beta-Si3N4, Sb on the N site (Sb(N)), charge -3, spin 1/2, on the N site with 3 Si at a mean 1.74 Å, about C1 symmetry, nucleus: Sb with 3 Si at 2.39 to 2.69 Å, part of the defect and with the most spin
functional: PBEsol on HSE06 geometries
remark: this charge is never the stable one
e²qQ/h for ¹²¹Sb: 317 MHz
net spin within the atom's Voronoi cell: 0.224 electrons

Ir(111) surface with a 1/4 ML (2×2) oxygen overlayer in fcc hollow sites, O atom (bonded to C) of intact adsorbed COS, adsorption density 0.98 nm⁻²
functional: r2SCAN on r2SCAN+rVV10 geometries
remark: at best metastable, as a reacted form is lower
ground-state QTAIM charge of O: -1.10 e
Q_Bader of O (final state, incl. core-hole charge): -0.72 e
core-hole-induced increase in the adsorbate's Bader electron count (overestimates CT): 0.79

anti-aligned HfSe2-on-GaSe bilayer in the AbbA BaC registry, registry given bottom first, anions in caps, strained to a shared lattice constant a
functional: rev-vdW-DF2
remark: not checked against measurements
VBM relative to the vacuum level above: -5.732 eV
conduction band minimum relative to the top vacuum level: -5.162 eV

gas-phase ion-pair dissociation e⁻ + FeF2(CO) → FeF(CO)⁺ + F⁻ + e⁻
functional: CCSD(T)//ωB97X-D3(BJ)
remark: not checked against measurements
thermochemical threshold at 0 K: 9.55 eV